Relaxed structures from a DFT study of interstitial Ag in ScAl7N8 (Cm)

They can include metastable forms and reference structures, such as a clean host or a free molecule. Learned potentials proposed many of the starting structures, and made any amorphous part.

A periodic cell (AgAl56N64Sc8, charge -1), relaxed in r2SCAN with forces of up to 0.13 eV/Å left:
129
Lattice="-10.0372 -6.3218 -0.0035 10.0372 -6.3218 0.0035 0.0141 -6.3218 10.9645" pbc="T T T"
Al 0.011 -9.486 0
Al 5.039 -6.297 0.022
N 7.028 -6.329 0.008
Sc -5.024 -3.241 0.029
N -2.912 -3.145 0.003
Sc -4.94 -9.264 0.056
Al -6.097 -6.545 0.058
Ag -4.023 -6.338 0.742
Al -2.458 -11.064 0.942
Al -2.314 -7.974 0.924
Al 2.54 -7.872 0.923
Al 7.566 -7.901 0.942
N 4.484 -4.772 0.944
Al 2.575 -4.725 0.906
N -0.55 -10.991 0.996
Al 2.368 -10.986 0.996
N -0.446 -8.042 1.022
N 4.45 -7.828 0.961
N -5.83 -4.822 1.02
Al -2.229 -4.618 0.955
N -0.549 -1.659 0.991
Al -7.923 -8.084 1.055
N -0.411 -4.553 1.069
N -6.165 -8.102 1.173
Al -4.994 -11.049 2.719
Al 5.041 -7.885 2.73
Al -5.027 -7.849 2.659
Al -5.047 -4.785 2.743
N -3.093 -4.758 2.721
N -3.077 -11.073 2.752
Al -0.022 -11.047 2.781
N 1.868 -11.047 2.804
N -3.023 -7.914 2.793
Al 0.074 -7.927 2.766
N 1.981 -7.915 2.765
N 6.958 -7.89 2.752
Al 9.935 -7.918 2.824
Al 0.104 -4.699 2.791
N 2.001 -4.707 2.766
N -8.287 -7.926 2.893
N 4.418 -6.313 3.53
N -0.628 -9.478 3.565
N -5.701 -6.329 3.558
Al -2.418 -6.335 3.646
Al 2.538 -6.312 3.632
N -0.693 -3.186 3.575
Al 2.455 -12.658 3.654
Al -2.488 -12.632 3.67
N -0.592 -12.625 3.689
Al -7.426 -9.46 3.656
N -5.517 -9.465 3.678
Al -2.513 -9.487 3.664
Al 2.581 -9.483 3.662
N 4.498 -9.487 3.662
Al 7.478 -9.496 3.657
N -0.491 -6.312 3.657
N -2.979 -12.647 5.491
Al 0.017 -12.644 5.517
N 1.973 -12.64 5.515
Sc 5.01 -12.646 5.475
N -7.95 -9.481 5.476
Al -4.978 -9.485 5.51
N -3.036 -9.497 5.515
Sc 0.002 -9.483 5.478
N 2.078 -9.485 5.474
Al 5.04 -9.479 5.521
N 6.975 -9.479 5.506
N -2.959 -6.317 5.465
Al 0.035 -6.317 5.498
N 2 -6.32 5.494
Sc 4.993 -6.322 5.486
Sc 0.014 -3.161 5.465
Al -2.479 -14.213 6.428
Al 2.577 -14.24 6.419
N -0.593 -14.15 6.442
Al -2.481 -11.083 6.434
Al 7.551 -11.075 6.413
Al -7.476 -11.036 6.407
Al 2.574 -11.049 6.419
Al -2.485 -7.888 6.407
Al 2.555 -7.927 6.414
N -0.606 -7.801 6.436
N -0.604 -4.83 6.437
N -0.596 -11.147 6.451
N -5.6 -10.969 6.483
N 4.45 -10.968 6.481
N -5.583 -7.996 6.473
N 4.434 -7.997 6.49
N -3.071 -14.21 8.25
Al 0.102 -14.226 8.18
N 1.997 -14.227 8.22
N -3.097 -11.083 8.244
Al 0.094 -11.07 8.184
N 1.989 -11.058 8.213
N -8.159 -11.038 8.188
N 6.961 -11.039 8.228
Al -4.992 -7.927 8.24
N -3.082 -7.922 8.228
Al -0.024 -7.907 8.191
N 1.869 -7.927 8.19
Al -0.014 -4.737 8.19
Al -4.997 -14.208 8.267
Al -5.017 -11.09 8.26
Al 5.047 -11.019 8.259
N -0.448 -12.653 8.896
Al -7.628 -12.642 8.973
N -0.634 -6.32 8.985
Al -2.422 -15.796 9.129
N -0.509 -15.794 9.109
Al 2.522 -15.808 9.118
N -5.76 -12.656 9.087
Al -2.325 -12.633 9.061
Al 2.585 -12.638 9.141
N 4.515 -12.639 9.136
Al 7.509 -12.64 9.106
N -5.627 -9.502 9.053
Al -2.463 -9.505 9.123
N -0.563 -9.498 9.095
Al 2.521 -9.478 9.123
N 4.409 -9.453 9.085
N -2.806 -15.851 10.948
N 1.957 -15.787 10.946
N -7.987 -12.665 10.929
Sc -0.051 -12.618 10.948
Sc 9.986 -12.633 10.928
N -2.137 -12.512 10.876
Al -0.002 -9.492 10.924
N 1.854 -9.55 10.887
N 2.115 -12.631 10.958

A periodic cell (AgAl28N32Sc4, charge -2, atomic moments summing to 0.5 μB), relaxed in r2SCAN:
65
Lattice="-5.0116 6.3218 5.4805 5.0116 6.3218 -5.4805 -5.0257 6.3218 -5.484" pbc="T T T"
N -1.305 13.833 -9.531
Al 0.129 11.112 -8.331
N -0.404 9.477 -7.616
Al -2.248 9.524 -7.488
Al -2.352 12.672 -7.351
N -0.454 12.553 -7.225
Ag -4.254 9.204 -5.912
N -2.185 9.548 -5.565
Sc -0.069 9.508 -5.561
Sc -4.96 12.47 -5.494
N -2.87 12.58 -5.481
Al -4.918 15.807 -5.481
Sc -4.984 6.543 -5.358
N 2.144 9.445 -5.45
N -2.969 15.8 -5.444
N -5.512 14.244 -4.613
Al -2.411 14.178 -4.57
N -5.533 17.304 -4.595
N -0.258 7.763 -4.464
Al -2.427 7.912 -4.547
Al -2.221 11.106 -4.537
Al 1.935 7.666 -4.388
N -5.827 10.998 -4.375
N -0.325 11.199 -4.415
N -3.01 4.739 -2.754
Al 0.096 4.764 -2.845
N 2.033 4.784 -2.798
Al -4.89 7.743 -2.832
Al -4.947 11.019 -2.754
N -3.024 11.04 -2.8
Al -4.893 14.199 -2.847
N -3.02 14.196 -2.773
N -2.885 7.924 -2.679
Al -0.073 7.888 -2.599
Al 0.079 11.118 -2.617
N 1.75 7.895 -2.466
N -0.571 3.189 -2.222
N -5.58 9.408 -2.012
Al -2.394 3.147 -1.912
N -0.599 6.24 -1.922
Al -2.464 12.638 -1.858
N -5.508 12.651 -1.918
N -0.59 12.691 -1.909
Al -2.452 6.29 -1.848
Al -7.499 9.454 -1.813
Al -2.405 9.511 -1.819
N -0.531 9.535 -1.796
Al -7.405 12.663 -1.847
N -3.162 12.511 -0.113
Al -5.049 12.585 -0.09
Al -4.907 6.332 0.014
N -3.004 6.366 -0.017
Sc -4.979 9.456 -0.037
N -2.907 9.481 -0.009
N -7.777 12.656 -0.033
Al -1.109 2.859 0.768
N -5.553 7.779 0.926
Al -2.37 7.92 0.88
Al -7.425 11.088 0.922
N -5.565 11.145 0.898
Al -2.38 11.085 0.864
Al -2.664 4.841 1.005
Al -4.936 7.881 2.688
N -2.975 7.904 2.691
N -3.06 4.755 2.849

A periodic cell (AgAl56N64Sc8, charge -2, atomic moments summing to 0.5 μB), relaxed in r2SCAN:
129
Lattice="-10.0372 -6.3218 -0.0035 10.0372 -6.3218 0.0035 0.0141 -6.3218 10.9645" pbc="T T T"
N -2.983 -9.49 0.012
Al 0.041 -9.493 0.027
N 1.997 -9.487 0.044
Al 5.058 -6.365 0.024
N -7.939 -6.329 0.012
Al -4.935 -6.309 0.048
N -2.987 -6.316 0.032
Sc 0.005 -6.313 0.009
N 2.073 -6.333 0.019
N 6.99 -6.345 0.014
N -2.944 -3.154 0.002
Al 0.072 -3.154 0.041
N 2.035 -3.164 0.038
Sc 4.975 -3.162 0.047
Al -2.459 -11.07 0.915
Al 2.592 -11.093 0.945
N -0.571 -10.997 0.948
Al -2.447 -7.919 0.921
Al 7.576 -7.92 0.95
N 4.443 -4.909 0.941
Al -2.453 -4.717 0.947
N -0.566 -7.999 0.961
Al -7.447 -7.872 0.963
Al 2.586 -7.9 0.95
N 4.464 -7.857 0.985
N -5.579 -7.747 0.958
N -5.562 -4.818 1
Al 2.576 -4.777 0.967
N -0.572 -4.631 0.991
N -0.574 -1.671 0.984
N -3.027 -11.078 2.72
Al 0.104 -11.083 2.697
N 1.999 -11.078 2.744
Al -10.009 -7.914 2.737
Al -4.957 -7.876 2.687
N -3.036 -7.891 2.719
Al 0.104 -7.913 2.703
N 1.99 -7.912 2.741
Al 5.061 -4.796 2.708
Al 0.021 -4.734 2.746
N -8.119 -7.916 2.768
Al 5.048 -7.884 2.778
N 6.966 -7.899 2.75
Al -4.985 -4.757 2.77
N -3.073 -4.759 2.76
N 1.909 -4.755 2.767
N -5.649 -9.467 3.215
N -0.441 -9.499 3.423
Al -2.29 -9.466 3.52
N -0.624 -3.163 3.54
Al 2.526 -12.661 3.648
Al -2.43 -12.648 3.648
N -0.505 -12.64 3.632
Al -7.436 -9.504 3.598
Al 7.525 -9.482 3.646
N -5.616 -6.34 3.571
Al -2.45 -6.341 3.64
N -0.552 -6.342 3.621
N 4.408 -6.325 3.569
Al 2.57 -9.491 3.677
N 4.504 -9.495 3.673
Al 2.537 -6.333 3.656
Ag -4.331 -9.832 5.001
N -2.84 -12.691 5.45
N -2.307 -9.414 5.406
N 1.837 -6.439 5.426
Al -0.026 -12.634 5.5
N 1.929 -12.616 5.477
Sc -0.125 -9.502 5.482
N 2.052 -9.501 5.484
Al 5.057 -9.491 5.515
N 7.039 -9.511 5.506
Sc -5.022 -6.441 5.518
Al -0.036 -6.391 5.452
N -2.918 -6.346 5.489
Sc 0.013 -3.16 5.461
Sc -5.023 -12.468 5.621
N -7.908 -9.534 5.573
Al -6.112 -9.778 6.32
Al -2.454 -14.212 6.418
Al -2.489 -11.084 6.435
Al 7.584 -11.093 6.42
Al 2.547 -11.038 6.417
N 4.455 -11.025 6.448
Al -2.346 -7.889 6.444
Al 2.57 -7.936 6.409
N -0.536 -14.167 6.481
Al 2.359 -14.104 6.505
N -0.537 -11.208 6.525
N 4.455 -8.016 6.452
N -0.498 -7.773 6.547
N -0.508 -4.846 6.475
Al -8.016 -11.331 6.61
N -5.839 -7.946 6.613
N -6.288 -11.463 6.973
Al -4.959 -14.21 8.205
N -3.041 -14.24 8.238
Al -4.902 -11.223 8.18
Al 0.064 -11.09 8.247
Al 5.05 -11.061 8.224
N 6.976 -11.07 8.232
N -3.095 -7.948 8.213
Al -0.021 -14.221 8.274
N 1.868 -14.216 8.319
N 1.984 -11.083 8.258
Al 9.893 -11.087 8.339
N -2.979 -11.036 8.319
Al -4.997 -7.953 8.253
Al 0.097 -7.872 8.265
N 1.996 -7.872 8.257
N -8.359 -11.091 8.465
N -5.667 -9.556 8.956
N 4.449 -9.492 9.033
Al 7.487 -12.687 9.131
Al -7.373 -12.607 9.124
Al -2.476 -12.64 9.137
N -0.6 -12.647 9.056
Al 2.563 -9.473 9.129
N -0.703 -6.374 9.058
Al -2.493 -15.798 9.156
N -0.605 -15.786 9.183
Al 2.466 -15.842 9.15
Al 2.594 -12.652 9.168
N 4.516 -12.67 9.157
Al -2.381 -9.484 9.154
N -0.459 -9.473 9.168
N -5.473 -12.702 9.254
Sc -5.002 -9.509 10.905
Sc 0.056 -6.336 10.936

A periodic cell (AgAl28N32Sc4, charge -2, atomic moments summing to 0.5 μB), relaxed in r2SCAN with forces of up to 0.23 eV/Å left:
65
Lattice="-5.0116 6.3218 5.4805 5.0116 6.3218 -5.4805 -5.0257 6.3218 -5.484" pbc="T T T"
Al 0.054 11.119 -8.292
N -0.454 9.496 -7.601
Al -2.34 9.514 -7.393
Al 2.395 9.497 -7.448
N -0.53 12.7 -7.402
Al -2.418 12.665 -7.331
Al -2.656 15.849 -7.267
Sc -0.092 9.437 -5.563
N 2.03 9.448 -5.566
N -2.193 9.472 -5.546
N -2.714 12.689 -5.506
N -2.911 6.401 -5.415
Sc -4.989 6.499 -5.387
Al -4.969 15.78 -5.4
N -3.051 15.842 -5.386
Sc -4.925 12.39 -5.314
Al -2.08 11.212 -4.562
N -5.588 17.354 -4.561
Al -2.223 7.874 -4.523
Al 2.329 7.864 -4.503
N -0.157 11.257 -4.547
N -5.579 14.25 -4.541
Al -2.442 14.254 -4.542
N -0.366 7.735 -4.399
N -5.849 8.063 -4.442
Ag -3.96 9.852 -4.344
Al -5.429 11.13 -2.883
N -3.088 4.824 -2.757
N -3.052 7.984 -2.768
Al -4.972 14.151 -2.803
N -3.086 14.185 -2.767
Al 0.016 4.762 -2.679
N 1.964 4.764 -2.735
N 1.93 7.888 -2.663
Al -5.063 8.034 -2.747
N -2.191 11.082 -2.699
Al 0.078 7.815 -2.605
Al -0.196 11.131 -2.574
N -0.719 3.226 -1.875
N -5.783 9.543 -1.888
N -0.612 6.287 -1.83
Al -2.496 6.377 -1.817
Al -2.285 9.481 -1.799
Al -7.565 12.708 -1.787
N -5.652 12.698 -1.76
Al -2.389 12.693 -1.831
N -0.509 12.86 -1.809
N -0.404 9.37 -1.726
Al -5.044 6.509 -0.078
N -3.203 6.561 -0.103
Al -1.026 3.376 0.043
Sc -4.981 9.543 -0.027
N -2.904 9.53 -0.019
Al -4.97 12.603 0.014
N -3.058 12.608 -0.03
Al -2.428 7.934 0.901
Al -7.464 11.121 0.944
Al -2.433 11.075 0.912
Al -3.153 4.944 1.007
N -1.37 4.936 1.031
N -5.593 7.92 1.015
N -5.588 11.16 1.014
N -3.054 7.975 2.737
Al -4.969 8.027 2.777
N -3.282 4.816 2.955

A periodic cell (AgAl56N64Sc8, charge -2, atomic moments summing to 0.5 μB), relaxed in r2SCAN with forces of up to 0.10 eV/Å left:
129
Lattice="-10.0372 -6.3218 -0.0035 10.0372 -6.3218 0.0035 0.0141 -6.3218 10.9645" pbc="T T T"
N -7.969 -6.33 0.01
N -2.933 -3.197 0
Al -0.007 -3.193 0.047
N 1.996 -3.159 0.023
Sc -0.051 -12.591 0.054
Al -0.92 -9.318 0.067
Sc 0.129 -6.552 0.171
Al 2.703 -11.136 0.95
Al -7.508 -7.901 0.947
Al 2.897 -7.766 0.911
Al -2.453 -4.775 0.911
Al -2.612 -11.121 1.001
N -0.773 -10.973 1.048
Al 7.471 -7.945 0.965
N -5.573 -7.835 0.989
Al -2.977 -7.776 1.002
N -1.247 -7.768 1.047
N 4.753 -7.766 0.954
Al 2.573 -4.751 0.962
N 4.482 -4.82 1.016
N -0.557 -4.714 0.959
N -0.617 -1.669 0.98
N -5.514 -4.925 1.083
Ag 1.105 -9.169 1.237
Al -0.299 -7.842 2.631
Al 0.031 -4.817 2.724
Al -0.012 -1.62 2.742
N -3.122 -11.07 2.802
N 1.907 -11.053 2.762
Al -4.998 -11.047 2.795
Al -0.054 -11.01 2.783
N -8.12 -7.929 2.756
Al -5.129 -7.892 2.822
N 2.758 -7.95 2.802
Al 4.879 -7.897 2.814
N 6.939 -7.904 2.807
Al -4.92 -4.832 2.792
N -3.036 -4.798 2.756
N 1.959 -4.75 2.774
N -3.273 -7.88 2.888
N -0.615 -3.203 3.535
N -0.743 -9.454 3.598
Al 7.518 -9.5 3.638
N -5.732 -6.326 3.577
Al -2.476 -12.67 3.672
N -0.538 -12.647 3.677
Al 2.441 -12.647 3.659
Al -7.515 -9.505 3.68
N -5.616 -9.485 3.698
Al -2.602 -9.474 3.685
Al 2.732 -9.54 3.7
Al -2.491 -6.327 3.706
Al 2.602 -6.332 3.662
N 4.497 -6.225 3.654
N 4.641 -9.622 3.75
N -0.606 -6.321 3.753
N 1.956 -12.654 5.516
Sc -4.968 -12.646 5.535
N -2.904 -12.645 5.51
Al 0.01 -12.646 5.535
Sc 4.982 -12.647 5.488
N -8.016 -9.491 5.499
Al -5.025 -9.492 5.533
N -3.079 -9.495 5.543
Sc 0.001 -9.477 5.474
N 2.071 -9.5 5.474
Al 5.106 -9.52 5.549
N 7.059 -9.496 5.537
Sc 9.979 -9.499 5.493
N -2.988 -6.334 5.524
Al 0.029 -6.337 5.532
N 1.973 -6.336 5.501
Al -2.438 -14.207 6.445
Al 2.523 -14.248 6.443
Al -7.511 -11.062 6.429
Al -2.437 -11.077 6.445
Al 2.529 -11.056 6.435
Al 7.584 -11.107 6.436
Al -2.467 -7.9 6.44
Al 2.552 -7.931 6.411
N -0.562 -14.133 6.515
N -0.561 -11.149 6.499
N -5.633 -10.984 6.47
N 4.41 -10.983 6.486
N -5.63 -7.99 6.462
N 4.429 -8.028 6.459
N -0.588 -7.822 6.489
N -0.579 -4.857 6.506
N -3.138 -14.214 8.22
N -8.117 -11.05 8.244
Al -4.939 -11.064 8.198
N -3.039 -11.08 8.233
N 1.94 -11.094 8.243
Al 5.027 -11.069 8.215
N 6.92 -11.086 8.213
Al -4.925 -7.915 8.197
N -3.029 -7.915 8.244
Al 0.022 -7.897 8.248
N 1.932 -7.895 8.231
Al 5 -7.907 8.218
Al 0.013 -17.376 8.274
Al 0.03 -14.227 8.304
N 1.95 -14.234 8.261
Al 0.027 -11.121 8.286
N -5.498 -9.486 8.91
Al -2.574 -15.816 9.021
N 4.376 -9.492 9.003
N -0.693 -15.81 9.113
Al 2.658 -15.811 9.089
N -0.6 -12.675 9.121
Al 2.618 -12.654 9.132
N 4.536 -12.653 9.11
Al -7.507 -12.629 9.127
N -5.608 -12.637 9.104
Al 7.555 -12.647 9.124
Al 2.482 -9.495 9.119
N -0.599 -6.321 9.056
Al -2.485 -12.656 9.159
Al -2.435 -9.503 9.163
N -0.506 -9.492 9.152
N 2.781 -15.869 10.903
N -2.971 -15.836 10.922
Al -5.071 -12.621 10.939
N -3.221 -12.569 10.896
N 2.278 -12.597 10.941
Al 5.123 -12.613 10.948
N 7.038 -12.639 10.949
Sc -5.08 -9.539 10.944
Sc 4.976 -9.511 10.93

A periodic cell (AgAl28N32Sc4, charge -2, atomic moments summing to 0.5 μB), relaxed in r2SCAN with forces of up to 0.47 eV/Å left:
65
Lattice="-5.0116 6.3218 5.4805 5.0116 6.3218 -5.4805 -5.0257 6.3218 -5.484" pbc="T T T"
Sc -0.092 12.652 -10.7
N -1.029 12.65 -8.65
Al -0.053 10.946 -8.391
Al -2.623 12.654 -7.566
N -0.678 9.415 -7.508
Al -2.521 9.511 -7.342
Al -2.521 15.794 -7.338
Ag -0.366 12.657 -6.65
N -2.954 12.652 -5.571
N -2.996 6.331 -5.45
Al 0.019 6.331 -5.469
N 1.959 6.332 -5.454
N 2.022 9.54 -5.468
Al -4.907 9.643 -5.508
N -2.976 9.562 -5.486
Sc -0.048 9.722 -5.547
Al -4.909 15.66 -5.51
N -2.979 15.741 -5.483
N -5.606 8.242 -4.684
N -5.604 17.061 -4.684
Al -2.464 7.921 -4.578
N -0.597 7.883 -4.604
Al 2.57 7.934 -4.543
N -5.514 11.042 -4.469
Al -2.443 11.142 -4.507
Al -2.441 14.162 -4.505
N -5.513 14.263 -4.465
N -0.606 11.133 -4.153
Al -5.065 8.039 -2.912
N -3.112 4.705 -2.788
N 1.804 4.684 -2.781
Al -0.071 4.755 -2.826
Al -0.072 7.908 -2.828
N -3.113 7.957 -2.787
N 1.803 7.979 -2.781
Al -4.965 11.104 -2.711
N -3.076 11.08 -2.681
Al -4.963 14.199 -2.708
N -3.073 14.221 -2.678
Al 0.008 11.024 -2.464
N -0.724 6.332 -2.037
N -5.691 9.569 -2.028
Al -2.475 3.193 -1.806
N -0.572 3.279 -1.775
Al -2.664 6.331 -1.803
N -0.574 9.384 -1.778
Al -2.477 9.468 -1.803
Al -2.476 12.649 -1.781
Al -7.473 12.651 -1.77
N -5.565 12.651 -1.812
N -0.594 12.654 -1.738
Sc -0.063 6.332 -0.084
Sc -5.062 9.262 -0.068
N -2.992 9.444 0.016
N -2.772 6.331 0.217
Al -4.639 6.33 0.849
Al -7.474 11.061 0.901
N -5.606 11.102 0.877
Al -2.439 11.05 0.938
Al -2.354 4.68 1.019
Al -2.353 7.982 1.017
N -5.616 7.85 1.33
N -3.095 4.776 2.811
N -3.093 7.883 2.812
Al -5.002 7.96 3.018

A periodic cell (AgAl56N64Sc8, atomic moments summing to 0.6 μB), relaxed in r2SCAN with forces of up to 0.10 eV/Å left:
129
Lattice="-10.0372 -6.3218 -0.0035 10.0372 -6.3218 0.0035 0.0141 -6.3218 10.9645" pbc="T T T"
Sc -5.037 -9.487 0.029
N -2.961 -9.487 0.009
Al 0.041 -9.484 0.043
Sc 5.021 -9.481 0.024
N -7.97 -6.32 0.022
Al -4.969 -6.3 0.027
N -3.032 -6.309 0.018
Sc 0.007 -6.311 0.004
N 2.071 -6.317 0.045
N 7.023 -6.341 0.018
Al 0.047 -3.165 0.04
N 2.009 -3.16 0.038
Sc 0 -0.015 0
N 1.993 -9.484 0.056
Al 5.082 -6.334 0.055
Al -2.446 -11.067 0.916
Al -2.45 -7.909 0.92
N -5.599 -7.763 0.94
Al 2.581 -11.082 0.959
N -0.567 -10.984 0.974
N -0.569 -7.985 0.976
Al -7.473 -7.877 0.956
Al 2.583 -7.883 0.963
Al 7.579 -7.926 0.954
N 4.465 -7.815 1.018
N 4.45 -4.876 0.968
N -5.576 -4.827 1.006
Al 2.575 -4.761 0.968
Al -2.463 -4.724 0.951
N -0.584 -4.643 0.998
N -0.58 -1.686 0.995
N -3.026 -11.083 2.726
Al 0.122 -11.077 2.709
Al -10.02 -7.913 2.746
Al -4.986 -7.855 2.677
N -3.029 -7.909 2.734
Al 0.118 -7.894 2.715
Al 5.083 -4.775 2.7
N 2.004 -11.068 2.756
N -8.128 -7.895 2.762
N 2.007 -7.892 2.764
Al 5.061 -7.886 2.784
N 6.973 -7.891 2.77
Al -4.981 -4.757 2.78
N -3.066 -4.76 2.766
Al 0.019 -4.735 2.752
N 1.911 -4.743 2.769
N -5.669 -9.499 3.288
N -0.407 -9.487 3.445
Al -2.232 -9.525 3.499
N -0.521 -12.634 3.65
Al -7.482 -9.479 3.567
N -5.624 -6.329 3.568
N 4.431 -6.302 3.58
N -0.609 -3.162 3.564
Al -2.427 -12.638 3.654
Al 2.532 -12.646 3.655
Al 2.582 -9.483 3.68
N 4.512 -9.48 3.683
Al 7.537 -9.487 3.653
Al -2.424 -6.335 3.658
N -0.511 -6.335 3.655
Al 2.541 -6.31 3.654
Ag -4.224 -9.104 4.856
N -2.3 -9.536 5.448
Sc -5 -12.565 5.518
N -2.911 -12.631 5.494
Al 0.018 -12.621 5.486
N 1.924 -12.577 5.472
Sc -10 -9.484 5.475
Sc -0.078 -9.487 5.49
N 2.075 -9.481 5.493
Al 5.068 -9.488 5.523
N 7.039 -9.477 5.509
Sc -5.004 -6.449 5.524
N 1.96 -6.359 5.487
N -2.89 -6.321 5.492
Al 0.028 -6.333 5.498
N -7.863 -9.457 5.556
Al -6.045 -9.369 6.088
Al -2.447 -14.21 6.427
Al 7.59 -11.075 6.429
Al 2.574 -11.026 6.43
Al -2.349 -7.89 6.433
Al 2.563 -7.94 6.43
N -0.526 -14.143 6.48
Al -7.663 -11.216 6.538
N -0.468 -11.212 6.54
Al -2.322 -11.106 6.451
N 4.473 -10.996 6.46
N 4.466 -7.966 6.46
N -0.479 -7.761 6.524
N -0.534 -4.814 6.474
Al 2.249 -14.008 6.598
N -5.806 -11.064 6.644
N -5.978 -7.724 6.814
Al -4.973 -14.236 8.23
N -3.056 -14.23 8.237
Al 5.059 -11.05 8.235
N 6.975 -11.059 8.237
N -3.08 -11.035 8.215
N -3.084 -7.924 8.219
Al -0.061 -14.204 8.306
Al 5.046 -14.192 8.344
N -8.166 -11.091 8.33
Al -4.982 -11.051 8.294
Al 0.094 -11.092 8.27
N 1.996 -11.083 8.272
Al 10.017 -11.082 8.279
Al 0.09 -7.878 8.257
N 1.995 -7.884 8.262
N 1.806 -14.187 8.399
N 4.435 -9.477 9.037
N -0.635 -6.339 9.043
Al 7.531 -12.656 9.126
Al -2.521 -12.624 9.132
N -0.658 -12.617 9.059
N -5.662 -9.476 9.052
Al -2.413 -9.48 9.132
Al 2.555 -9.482 9.144
Al -2.467 -15.813 9.153
N -0.565 -15.816 9.177
Al 2.475 -15.797 9.175
Al -7.433 -12.651 9.184
N -5.517 -12.643 9.17
Al 2.61 -12.634 9.203
N 4.526 -12.611 9.226
N -0.488 -9.481 9.154
N -2.932 -9.485 10.956

A periodic cell (AgAl28N32Sc4, atomic moments summing to 0.6 μB), relaxed in r2SCAN with forces of up to 0.15 eV/Å left:
65
Lattice="-5.0116 6.3218 5.4805 5.0116 6.3218 -5.4805 -5.0257 6.3218 -5.484" pbc="T T T"
Al 0.009 11.098 -8.19
Al -2.647 12.67 -7.483
N -0.63 9.539 -7.36
N -0.736 12.665 -7.391
Al -2.513 9.496 -7.313
Sc -4.99 6.339 -5.463
N -2.924 6.342 -5.484
Al 0.031 6.359 -5.453
Al -5.004 9.427 -5.487
N -3.12 9.414 -5.518
N 2.189 9.509 -5.477
Al -1.058 12.558 -5.52
N -2.944 12.656 -5.528
Al -4.944 15.893 -5.469
N -3.048 15.883 -5.492
N 1.978 6.339 -5.439
Sc 0.065 9.694 -5.44
Al -2.437 7.919 -4.568
N -0.555 7.904 -4.568
Al 2.566 7.931 -4.557
N -5.604 7.985 -4.483
Al -2.71 14.322 -4.473
N -5.598 17.328 -4.484
N -5.353 10.925 -4.443
Al -2.839 10.954 -4.448
N -0.997 11.039 -4.362
N -5.334 14.421 -4.424
Al 0.055 4.735 -2.809
N 1.927 4.711 -2.777
Al 0.047 7.961 -2.812
N 1.92 7.976 -2.779
N -3.061 4.777 -2.727
Al -5.005 7.908 -2.72
N -3.062 7.918 -2.729
Al -0.04 11.092 -2.735
Al -4.993 11.05 -2.625
N -3.136 11.055 -2.582
Al -4.954 14.292 -2.622
N -3.082 14.268 -2.625
N -0.45 6.344 -2.095
Al -2.339 6.35 -1.907
N -5.646 9.465 -1.896
N -0.619 12.666 -1.904
Al -2.421 3.209 -1.817
N -0.522 3.194 -1.844
Al -7.519 9.503 -1.84
Al -2.425 9.479 -1.802
N -0.513 9.491 -1.806
Al -7.448 12.664 -1.824
N -5.552 12.674 -1.815
Al -2.506 12.658 -1.798
N -2.165 6.395 -0.054
Sc -0.081 6.357 -0.048
Sc -4.991 9.394 0.027
N -2.882 9.473 0.02
Al -2.223 4.687 0.932
Ag -4.028 6.359 0.863
Al -7.451 11.106 0.924
N -5.574 11.135 0.92
Al -2.447 11.065 0.924
N -5.836 7.842 1.041
Al -2.169 8.038 0.96
N -3.035 4.768 2.734
N -3.044 7.908 2.715
Al -5.037 7.915 2.761
